{"formula": "SrCuGe", "sg": "#198", "case": "Pd_Cu defect, 1 in 8", "xc": "r2SCAN", "remark": "doubtful: the average over energy may be far from the value at the Fermi level itself, and can even change the other way", "density of states within about 0.4 eV of the Fermi energy [states/eV per atom]": 0.460}
{"formula": "Y8IrZn2", "sg": "#12", "xc": "PBEsol", "density of states within about 0.4 eV of the Fermi energy [states/eV per atom]": 0.890}
{"formula": "Mo5Sn", "sg": "#65", "xc": "mBEEF", "density of states within about 0.4 eV of the Fermi energy [states/eV per atom]": 0.817}
{"formula": "tetragonal Pt3Al", "sg": "#127", "case": "Sc_Al defect, 1 in 8", "xc": "r2SCAN+SOC", "density of states within about 0.4 eV of the Fermi energy [states/eV per atom]": 0.555}
{"formula": "Zr2VSe6", "case": "Br substituting for Se in a sheet, 1 in 24", "xc": "HSE06", "remark": "doubtful: the run may have ended in a false, metastable or unconverged electronic or spin state", "density of states within about 0.4 eV of the Fermi energy [states/eV per atom]": 0.147, "spin polarisation in the vicinity of the Fermi level [%]": 32.13, "net spin magnetisation per cell [μB]": 5.64, "largest local spin magnetic moment μ_spin [μB]": 1.784}
{"formula": "Ti4GaN2", "sg": "Cmcm", "xc": "PBEsol", "density of states within about 0.4 eV of the Fermi energy [states/eV per atom]": 0.462, "G_VRH [GPa]": 119.5, "Young's modulus (Voigt–Reuss–Hill average) [GPa]": 298.1, "ν_VRH": 0.247}
{"formula": "MnCoGa2", "sg": "#123", "case": "Ir_Co defect, 1 in 8", "xc": "BEEF-vdW", "density of states within about 0.4 eV of the Fermi energy [states/eV per atom]": 0.548, "spin polarisation in the vicinity of the Fermi level [%]": -21.13, "net spin magnetisation per cell [μB]": 19.67, "largest local spin magnetic moment μ_spin [μB]": 2.806}
{"formula": "Nb8Pt", "sg": "Fmmm", "xc": "HSE06", "density of states within about 0.4 eV of the Fermi energy [states/eV per atom]": 0.696}
{"formula": "Cr2Ir", "sg": "Fd-3m", "case": "neutral O interstitial, 24-atom cell", "xc": "HSE06", "density of states within about 0.4 eV of the Fermi energy [states/eV per atom]": 0.420}
{"formula": "Ca2Pt4GaSi3", "sg": "P-4m2", "case": "neutral Si vacancy (4-fold site), 40-atom cell", "xc": "r2SCAN+SOC", "density of states within about 0.4 eV of the Fermi energy [states/eV per atom]": 0.476}
{"formula": "SrMg11Ni", "sg": "#2", "case": "N_i× defect, 26-atom cell", "xc": "HSEsol", "density of states within about 0.4 eV of the Fermi energy [states/eV per atom]": 0.407}
{"formula": "CaGe2P2", "sg": "#166", "xc": "rVV10", "density of states within about 0.4 eV of the Fermi energy [states/eV per atom]": 0.105}
{"formula": "1T-TaS2", "sg": "#164", "case": "Se_Ta defect, 1 in 9", "xc": "r2SCAN+D3(BJ)", "density of states within about 0.4 eV of the Fermi energy [states/eV per atom]": 0.380}
{"formula": "TiNiGe", "sg": "#129", "case": "V_Ni× defect, 24-atom cell", "xc": "HSE06", "density of states within about 0.4 eV of the Fermi energy [states/eV per atom]": 0.333}
{"formula": "BaAgIn6", "sg": "#123", "xc": "HISS", "density of states within about 0.4 eV of the Fermi energy [states/eV per atom]": 0.281}
{"formula": "Mg2PtH4", "sg": "#69", "xc": "HSE06", "density of states within about 0.4 eV of the Fermi energy [states/eV per atom]": 0.074}